First-principles data

At the transition-state theory on r2SCAN+rVV10 level, the reaction [CHO2]* + Mo(CO)6 → [CHO2]Mo(CO)5* + CO at a full inhibitor layer of HCOOH (bound by HCOOH + OH* → CHO2* + H2O; 4.1 per nm²), less one molecule per cell, on amorphous SiO2 with 4.1 OH per nm² (1.45 nm² cell, gas at 10 Pa) (remark: not checked against measurements; from a constrained structure, not a true saddle; one patch of a glass that a learned potential made; the slab has a lower form; with estimated vibrations) shows a Arrhenius activation energy of the reaction from the adsorbed state (250 °C) of 1.53 eV, a log10 of the prefactor of the reaction from the adsorbed state in s⁻¹ (250 °C) of 13.0, a log10 of the rate constant of the reaction from the adsorbed state in s⁻¹ (250 °C) of -1.8, a log10 of the reverse rate constant in s⁻¹ (250 °C) of 7.1 and a log10 of the reaction probability per collision (250 °C) of -10.8. According to transition-state theory on r2SCAN+rVV10, the reaction NH2* + FC6H4NH2 → C6H5FN* + NH3 on a-Si₃N₄ slab terminated by NH₂ (4.3 nm⁻²) and NH (4.3 nm⁻²) (1.16 nm² periodic slab, gas held at 10 Pa) (remark: this method missed its lab check on sticking probabilities; its edge-sharing tetrahedra may be unusually reactive; one patch of a glass that a learned potential made; the adsorbed and transition states count from slightly different forms of the surface; the slab has a lower form; with estimated vibrations) has a Arrhenius activation energy of the reaction from the adsorbed state (250 °C) of 1.77 eV, a log10 of the prefactor of the reaction from the adsorbed state in s⁻¹ (250 °C) of 11.9 and a log10 of the rate constant of the reaction from the adsorbed state in s⁻¹ (250 °C) of -5.1.